Computed values

r2SCAN with HSE06 band edges predicts that the point defect V_O in Lu2 O5 Zr1 (space group Cmcm, #63) (Wyckoff site 8f, x = 0, y = 0.05, z = 0.62, optimal growth conditions for forming this defect) has an energy of defect formation with the Fermi level at the gap centre of -0.01 eV.
DFT-r2SCAN predicts that the B_Si-Hf_Si associate in β-Si3N4 (remark: some electrons of B_Si–Hf_Si(-2) may be the host's own) has an ε(2−/−) − Ev of 4.51 eV.
DFT-r2SCAN predicts that the point defect V_O^{0} in orthorhombic GdScO3 (Wyckoff 8d, x = 0.2, y = 0.56, z = 0.69, oxygen-rich growth) has a defect formation enthalpy ΔHf of 6.93 eV.
DFT-r2SCAN predicts that the (10-1) surface of Nb2NiP (space group P21/m) (ending in Ni over Nb) has a mean tensile surface stress (τ11 + τ22)/2 of 2.4 N/m.
r2SCAN+rVV10 with HSE06 band edges gives Se on As's site in InAsSe3 (space group C2/m) (in the growth that favours it most) (remark: further charges may be stable) an energy of defect formation with the Fermi level at the gap centre of 0.49 eV.
DFT-r2SCAN gives a (001) slab of In1 Mg1 Sc6 (space group P4/mmm, #123) (outermost layer ScMg, subsurface 2 Sc) an E_vac − EF of 3.22 eV.
DFT-r2SCAN gives a (001) slab of In1 O5 V2 (space group Cmcm, #63) (outermost layer InO, subsurface O) an E_vac − EF of 4.78 eV.
r2SCAN with HSE06 band edges predicts that the point defect Be_Sn in chalcopyrite BeSnP2 (growth conditions giving the lowest defect formation energy) (remark: further charges may be stable) has an energy of defect formation with the Fermi level at the gap centre of 0.97 eV.
r2SCAN+rVV10 with HSE06 band edges predicts that the point defect V_S in Pt3 Rb2 S4 (space group Fmmm, #69) has a free-to-bound emission linewidth at room temperature (electron capture in charge state +1) of 0.23 eV.
DFT-r2SCAN predicts that a (110) slab of β-AlF3 (outermost layer a half layer of Al2F2, subsurface 4 F) has a theoretical surface bandgap Eg of 7.75 eV.
DFT-HSE06 predicts that the (312) surface of Ta4Rh5Sb5 (space group I-4) (ending in Rh over Ta4Rh3Sb4, from the bulk band edges) has an EA of 3.38 eV.
DFT-r2SCAN predicts that a (010) slab of Mg1 Ni4 O9 (space group P2/c, #13) (outermost layer 2 O, subsurface 2 O and Mg) has a shift of the outer O atoms toward the vacuum, relative to the slab midplane of 0.05 angstrom.
DFT-r2SCAN gives a (331) slab of B12 H12 Rb2 (space group Fm-3, #202) (outermost layer H (out of BH), subsurface H (out of BH2), BH (out of B2H), H (out of BH), B (out of BH), B (out of B2H), B, RbH, BH (out of BH2), BH, B (out of BH) and BH2) a shift of the outer H atoms toward the vacuum, relative to the slab midplane of -0.04 angstrom.
r2SCAN+rVV10 with HSE06 band edges predicts that the point defect Ta_i in Cu3 Ta1 Te4 (space group P-43m, #215) (growth conditions giving the lowest defect formation energy) has an energy of defect formation with the Fermi level at the gap centre of 2.62 eV.
DFT-r2SCAN predicts that a (20-1) slab of Fe1 Ni3 (space group C2/m, #12) (outermost layer Ni, subsurface Ni and Ni) has an E_vac − EF of 4.57 eV.
r2SCAN+rVV10 gives a (110) slab of Mn1 Sn4 Te5 (space group I4, #79) (outermost layer Sn, subsurface Te, from the bulk band edges) an ionization energy of 4.23 eV.
r2SCAN+rVV10 predicts that a (001) slab of Ag2 Hg1 Sn1 Te4 (space group I-42m, #121) (outermost layer a half layer of Ag, subsurface 2 Te) has a shift of the outer Ag atoms toward the vacuum, relative to the slab midplane of -1.41 angstrom.
DFT-r2SCAN gives the (001) surface of NbP2 (space group C2/m) (ending in half a plane of P over P) an E_vac − EF of 4.86 eV.
DFT-HSE06 gives Ag diffusing interstitially in diamond-cubic C (space group Fd-3m, #227) (charge state 0, unpaired electrons: 3) (remark: If the spin changes on the way, to 1 unpaired electrons, the barrier in r2SCAN could be as low as 4.51 eV; If the spin changes on the way, to 1 unpaired electrons, the barrier in HSE06 could be as low as 4.36 eV) a 3D migration barrier of 6.11 eV.
r2SCAN+rVV10 with HSE06 band edges gives the point defect Nd_Hg in ordered Hg0.5Zn0.5Se (space group I-42d, #122) (remark: 4f levels left out) an ε(0/+) − Ev of 1.00 eV and a donor ionization energy (0/+) of 0.00 eV.
r2SCAN with HSE06 band edges gives Pb on Bi's site in rhombohedral AgBiSe2 (space group R-3m) (in the growth that favours it most) an energy of defect formation with the Fermi level at the gap centre of -0.02 eV.
DFT-r2SCAN predicts that the (101) surface of PtP2O6 (space group Pmna) (ending in half a plane of O over O and P) has a theoretical surface bandgap Eg of 1.07 eV.
DFT-r2SCAN gives a statistically disordered mixed crystal of Sb1.5V0.5O5 (space group C2/c, #15) a mean separation between nearest-neighbor vanadium and oxygen atoms of 1.93 angstrom and a mean separation between nearest-neighbor antimony and oxygen atoms of 1.99 angstrom.
DFT-r2SCAN gives a (100) slab of B1 Cu1 Ti1 (space group Cmcm, #63) (outermost layer B1 Cu1 Ti1, subsurface B1 Cu1 Ti1) a shift of the outer Cu atoms toward the vacuum, relative to the slab midplane of -0.10 angstrom, a shift of the outer Ti atoms toward the vacuum, relative to the slab midplane of -0.04 angstrom and a shift of the outer B atoms toward the vacuum, relative to the slab midplane of -0.18 angstrom.
r2SCAN+U+rVV10 gives a (001) slab of Cl4 Co1 Rb2 (space group Pnma, #62) (outermost layer Rb, subsurface 2 Cl, pattern: 2 of 2 that end so) a mean tensile surface stress (τ11 + τ22)/2 of 0.0 N/m.
r2SCAN+rVV10 with HSE06 band edges gives the point defect O_i in F2 O1 Pt1 (space group Pca21, #29) (in equilibrium with the host's decomposition products) an energy of defect formation with the Fermi level at the gap centre of 2.96 eV.
DFT-r2SCAN predicts that the dilute point defect B_Ge in Ge3 Mo5 (space group I4/mcm, #140) (remark: with a chemical potential of -0.14 eV for the replaced atom) has an impurity solution energy relative to its pure element of -0.09 eV.
DFT-r2SCAN gives a (132) slab of gamma-Ti3O5 (space group C2/c, #15) (outermost layer Ti3O5, subsurface Ti3O5) a mean tensile surface stress (τ11 + τ22)/2 of -0.7 N/m.
DFT-r2SCAN predicts that a (101) slab of Ni2 Sb2 Sr1 (space group I4/mmm, #139) (outermost layer a half layer of Sr, subsurface Ni) has a mean tensile surface stress (τ11 + τ22)/2 of 0.9 N/m.
r2SCAN+rVV10 predicts that a (211) slab of La3 Te4 (space group I-43d, #220) (outermost layer a half layer of Te, subsurface Te and La) has an E_vac − EF of 3.63 eV.
r2SCAN+rVV10 gives Cu2PuBr8 (space group C2/m) a theoretical band gap of 0.47 eV.
DFT-r2SCAN predicts that a random alloy of Cu2.667Ag0.333PSe4 (space group Pmn21) has a cell volume per atom of 20.9 Å³ per atom.